Calculated properties

| Compound | Symmetry | Case | Method | Remark | Result |
|---|---|---|---|---|---|
| Zn-site Si near the a-Al2O3/a-InGaZn4O7 interface | - | depth in a-InGaZn4O7 = 2.6 Å, relative to interface 1 | DFT (r2SCAN) | one site in one model; shallow levels aren't counted | thermodynamically stable charge state for all Fermi levels in the gap of amorphous InGaZn4O7 2 e |
| amorphous InZnO_x (In/Zn = 1/5) | - | O atom (neighbours Zn at 1.95 Å (which has 4 O), Zn at 2.01 Å (4 O), Zn at 2.01 Å (4 O), In at 2.19 Å (5 O)), quenched sample no. 2, free of defects | HSE06 ΔSCF on r2SCAN geometries | not checked against measurements; a learned potential made the glass | core-electron binding energy shift ΔCEBE of O 1s from the O mean in the defect-free film 0.08 eV |
| gaseous RuO3⁻ | - | doublet, anion of: ruthenium trioxide | r2SCAN-D4//ωB97X-D3(BJ) | - | E_el(quartet) − E_el(doublet) 0.41 eV |
| amorphous InGaZnO4 (a-InGaZnO4) | - | O atom (bonded to 1 In, 2 Ga and 1 Zn at 1.86 to 2.29 Å), quenched sample no. 5, free of defects | DFT (r2SCAN) | such values missed their lab check; a learned potential made the glass | electric quadrupole coupling constant C_Q of the O-17 nucleus -3.31 MHz; quadrupolar asymmetry 0.56 |
| the Σ55 (9-52)[11-2] symmetric tilt grain boundary in bcc Mo | - | - | DFT (r2SCAN) | not checked against measurements | work of separation, W_sep 4.47 J/m² |
| Ag | Fm-3m | shear plane (111), shear direction [11-2], remaining stresses zero | DFT (r2SCAN) | - | Ag–Ag distance for the most elongated Ag–Ag neighbor pair under 14% shear strain 3.086 angstrom; Ag–Ag distance for the most elongated Ag–Ag neighbor pair under 17.5% shear strain 3.136 angstrom; Ag–Ag distance for the most elongated Ag–Ag neighbor pair under 21% shear strain 3.187 angstrom |
| In-Ga-Zn oxide (amorphous, 4:2:3 metal atomic ratio) | - | O atom (bonded to 1 In and 1 Ga; 3.06 Å from the defect) at interstitial H (charge -1; as H on metal; nearest metals In at 1.8 Å, Zn at 1.8 Å, Ga at 2.8 Å, In at 2.9 Å and Zn at 3.0 Å) | HSE06 on r2SCAN geometries | such values missed their lab check; a learned potential made the glass; usually not the lowest form at this charge | electric quadrupole coupling constant C_Q of the O-17 nucleus 5.06 MHz |
| Pca21-phase ZrO2 with silicon on 6.25% of its cation sites and charge-uncompensated vacancies on 1.56% of its O sites | - | fully relaxed (zero stress), one Zr30Si2O63 SQS realization, single ferroelectric domain, Voigt axes 1 ∥ long lattice vector and 3 ∥ P counted from fluorite | DFT-PBEsol | not checked against measurements | d33 piezoelectric coefficient -3.0 pm/V; d31 piezoelectric coefficient -2.7 pm/V; d32 piezoelectric coefficient -1.8 pm/V; d15 piezoelectric coefficient -3.9 pm/V; d24 piezoelectric coefficient 12.0 pm/V; effective d33,f of a film clamped by its substrate, along c -4.40 pm/V |
| bare RuO2(110) | - | - | rev-vdW-DF2 | - | d-band center of surface-layer Ru relative to the Fermi level -1.20 eV |
| InN(11-20) clean surface | - | reaction Mg (adatom) + In (top layer) → Mg (top layer) + In (adatom) (incorporation of an adatom), surface supercell of 1.40 nm² | r2SCAN+rVV10 | not checked against measurements | incorporation energy (negative if favorable) -1.21 eV |
| Mo replacing one Si atom in the outermost atomic layer of the Si-terminated (112) surface of tetragonal MoSi2 | - | - | RPBE on rescaled rev-vdW-DF2 geometries | the same calculation in rev-vdW-DF2 missed its lab check on pure metals | substitution energy of Mo for Si relative to bulk Mo and bulk Si 1.96 eV; segregation energy relative to the equivalent site 4.4 Å below the surface (negative if this site is favored) -0.23 eV |
| free-standing wurtzite (P6_3mc) GaN(11-20) slab with 10 cation layers | - | adsorbate density 1 NH3/29 Å² on each face | r2SCAN+rVV10 | not checked against measurements | surface stress along the 5.19 Å cell edge (tensile positive) -0.46 N/m; surface stress component perpendicular to the 5.19 Å axis (positive in tension) -0.68 N/m; magnitude of the surface shear stress along the 5.19 Å cell edge 0.00 N/m |
| clean Co(0001) | - | ordered monolayer of the phosphonic acid C8H19O3P (R-PO(OH)2 → RPO3H* + ½ H2, R = octyl), 3.81 molecules/nm², 1 per cell | BEEF-vdW on rev-vdW-DF2 geometries | this kind of calculation missed its lab check; such changes were mostly too negative | work function shift relative to the uncoated surface -1.32 eV |
| amorphous Al2O3 with 7.2 OH per nm² | - | reaction O-[C3H9Si]* + WCl5 → O-WCl4* + [C3H9Si]Cl at a full inhibitor layer of (dimethylamino)trimethylsilane (bound by SiMe3(NMe2) + H* → SiC3H9* + C2H7N; 2.7 per nm²), less one molecule per cell,, 1.11 nm² cell | r2SCAN+rVV10 | one patch of a glass that a learned potential made; the slab has a lower form | reacting Si···Cl separation at the transition state 2.66 angstrom; reacting W···O separation at the transition state 1.89 angstrom; reacting Si···O separation at the transition state 2.22 angstrom; reacting W···Cl separation at the transition state 2.42 angstrom |
| the aqueous conversion of [VO2(H2O)4]⁺ (distorted octahedral, singlet) to [VO(OH)2(H2O)]⁺ (tetrahedral, singlet) | - | balanced by liquid water | ωB97M-V/SMD//B3LYP-D4 with no outer waters | not checked against measurements | Gibbs energy change under standard-state conditions at 25 °C 14.8 kJ mol⁻¹ |
| the gas-phase ion-pair formation e⁻ + ZnCl(NC4H8) → Zn(NC4H8)⁺ + Cl⁻ + e⁻ | - | ligand: pyrrolidino | ωB97M-V//ωB97X-D3(BJ) | not checked against measurements | thermochemical threshold at 0 K 8.05 eV |
| CH-covered Ni-terminated δ-Ni2Si(100), indexed with b < a < c | - | A = 1.05 nm² | optB88-vdW//rev-vdW-DF2 | not checked against measurements | E_f per adsorbate at 1.0 nm⁻² (average, referenced to CH4(g) and H2(g)) 1.56 eV; E_f per adsorbate at 3.8 nm⁻² (average, referenced to CH4(g) and H2(g)) 1.80 eV; E_f per adsorbate at 5.7 nm⁻² (average, referenced to CH4(g) and H2(g)) 1.90 eV; E_f per adsorbate at 7.6 nm⁻² (average, referenced to CH4(g) and H2(g)) 1.99 eV |
| diamond cubic Si | Fd-3m | interstitial F next to interstitial O, charge 0, spin 1/2, about Cs symmetry, nucleus: Si with 4 Si at 2.34 to 2.36 Å, 5.39 Å from the atom with the most spin, mean of 2 alike | r2SCAN on HSE06 geometries | this charge is never the stable one; the isotropic part lacks core polarization | ²⁹Si a_iso -54.5 MHz; anisotropic HF interaction constant b for ²⁹Si (defined by A∥ = a + 2b) -3.18 MHz |
| gas-phase dissociation BMe2(OH2) → BMe2 + H2O | - | - | B2GP-PLYP-D3(BJ)//ωB97X-D3(BJ) | not checked against measurements | D_0 0.14 eV |
| 3C-SiC | - | cobalt substitutional on carbon | DFT (r2SCAN) | - | nearest-neighbor Co-C distance (charge state +2) 2.05 angstrom; Δr(Co) from the lattice site, q = +2 1.47 angstrom; nearest-neighbor Co-Si distance (charge state +1) 2.08 angstrom; Δr(Co) from the lattice site, q = +1 1.37 angstrom |
| transition state of the gas-phase silylation Si(CH3)3(N(CH3)2) + Si2H6 → CH3N(CH3)Si(CH3)2SiH3 + SiH3CH3 | - | on the singlet potential energy surface | ωB97X-D3(BJ) | - | r_Si–C (forming bond) 2.04 angstrom; MBO of the forming Si–C bond 0.67 |
| splitting of chemisorbed HCHO into adsorbed CH2 and an oxygen adatom on Al-terminated Al3Ti(110) | - | - | RPBE//rev-vdW-DF2 | not checked against measurements | reaction energy relative to isolated adsorbed species, without coadsorbate interactions -1.68 eV |
| hydroxylated monoclinic ZrO2(-111), with 4.5 bridging OH per nm² | - | reaction Mo(NMe2)4 → Mo(NMe2)3* + NMe2* (with further changes of bonds; Mo(NMe2)4 = tetrakis(dimethylamido)molybdenum), 1.33 nm² cell, gas at 10 Pa | transition-state theory on r2SCAN+rVV10 | this method missed its lab check on sticking probabilities; a lower path may exist; includes a rearrangement of the surface; its electronic state is in doubt; other bonds change too; with estimated vibrations | log10 of net reaction events per site per second at 150 °C, disregarding competing reactions -5.0; log10 of net reaction events per site per second at 250 °C, disregarding competing reactions -4.4; log10 of net reaction events per site per second at 350 °C, disregarding competing reactions -4.6; log10 of net reaction events per site per second at 450 °C, disregarding competing reactions -4.8 |
| gaseous PO2I | - | name: iododioxophosphorus | ωB97X-D3(BJ) | - | P Hirshfeld charge 0.52 e; Hirshfeld partial charge on each oxygen atom -0.32 e; I Hirshfeld charge 0.12 e |